Simulation summary

r2SCAN+rVV10 run on amorphous Si3N4 with 4.3 NH2 and 4.3 NH per nm², N atom (bonded to 2 H and N, and to Si of the surface; donating an H bond to N) of intact adsorbed N2H4, coverage 0.86 per nm² (remark: one small patch, and a learned potential made the glass; the surface is metastable, as it has a lower form) finished: shortest bond length N-H = 1.01 Å, longest bond length N-H = 1.03 Å, bond length N-N = 1.44 Å, bond length N-Si (to the surface) = 2.05 Å, hydrogen-bond length from H to its acceptor (donated to N) = 1.99 Å, height above the adsorbate-free surface's top heavy atom = -0.1 Å